HfNb2Si2C5 in Cm, Y at the Nb position (YNb) (site 1 of 2), 1 in 6
functional: DFT (PBEsol)
DOS within ~0.4 eV of E_F: 0.330 states/eV per atom

Y6ZrO12 in R-3, neutral O self-interstitial (O_i), 38-atom cell
functional: DFT (PBEsol)
DOS within ~0.4 eV of E_F: 0.661 states/eV per atom

Hf2Zr2S5O in Cm
functional: MS-PBEl
DOS within ~0.4 eV of E_F: 0.371 states/eV per atom

Hf4Ti3C3N4 in R3m, B substituting for C (site 3 of 3), 16.7% B
functional: DFT (PBEsol)
DOS within ~0.4 eV of E_F: 0.314 states/eV per atom

CsMnVCl6 in P312
functional: vdW-DF2
DOS within ~0.4 eV of E_F: 0.478 states/eV per atom
electron spin polarization in an energy window around E_F: 100 %
largest atomic spin magnetic moment: 4.424 μB

CaNi2Zn3 in P6/mmm
functional: HSE12s
DOS within ~0.4 eV of E_F: 0.400 states/eV per atom

NiTi in I4/mmm
functional: DFT (r2SCAN)
DOS within ~0.4 eV of E_F: 1.040 states/eV per atom
electron spin polarization in an energy window around E_F: 5.89 %
largest atomic spin magnetic moment: 0.953 μB

Ba2Pd6SnSb in C2/m, neutral vacancy on the Ba sublattice (VBa), 30-atom cell
functional: GAM
DOS within ~0.4 eV of E_F: 0.449 states/eV per atom

Ca2Zn3Ga4Al in P-4m2
functional: DFT (LDA)
remark: doubtful
DOS within ~0.4 eV of E_F: 0.295 states/eV per atom

Ta2FeIr2NiZn2 in P-4m2, neutral Zn antisite on the Ta site (ZnTa), 32-atom cell
functional: DFT (PBEsol)
DOS within ~0.4 eV of E_F: 0.525 states/eV per atom
electron spin polarization in an energy window around E_F: -13.45 %
total magnetization of the cell: 1.761 μB
largest atomic spin magnetic moment: 1.245 μB

MoPd2 in I4/mmm
functional: DFT (PBEsol)
DOS within ~0.4 eV of E_F: 0.733 states/eV per atom

Ag3Sn in P63/mmc
functional: DFT (PBEsol)
DOS within ~0.4 eV of E_F: 0.261 states/eV per atom

SrPtCu4 in P-6m2, Pd at the Cu position (PdCu) (6-fold site), 1 in 24
functional: DFT (r2SCAN)
DOS within ~0.4 eV of E_F: 0.281 states/eV per atom

MgIr2In in Fm-3m
functional: hybrid DFT (HSE06)
DOS within ~0.4 eV of E_F: 0.242 states/eV per atom

Zr3V3C in Fd-3m, Si substituting for C, 1 in 4
functional: DFT (PBEsol)
DOS within ~0.4 eV of E_F: 1.219 states/eV per atom

Mn2Ga2Ge in P-3m1, neutral Ge-on-Mn antisite, 30-atom cell
functional: hybrid DFT (HSE06)
DOS within ~0.4 eV of E_F: 0.397 states/eV per atom
electron spin polarization in an energy window around E_F: -21.44 %
total magnetization of the cell: 34.2 μB
largest atomic spin magnetic moment: 3.651 μB